Calculated properties

According to r2SCAN+rVV10, the neutral V_Te defect in BaPTe3 (space group P21/c, #14) (in the tellurium-rich limit, 4e position at fractional coordinates 0.14, 0.2, 0.96) has a unrelaxed formation energy of 1.01 eV and a change of net moment of 0.0 μB. At the r²SCAN level, a neutral Pd vacancy in Ca5Pd2 (space group C2/c) (Pd-rich) shows a unrelaxed formation energy of 1.96 eV and a change of net moment of 0.0 μB. At the r2SCAN+rVV10 level, the neutral V_Hg defect in HgCdTe2 (space group P-4m2, #115) (μ_Hg at the Hg-rich limit) shows a unrelaxed formation energy of 2.09 eV and a change of net moment of 0.0 μB. At the r²SCAN level, the neutral V_Ge defect in YPtGe2 (space group Immm, #71) (Ge-rich growth conditions, 8l position at fractional coordinates 0, 0.35, 0.2) shows a unrelaxed formation energy of 1.71 eV and a change of net moment of 0.0 μB.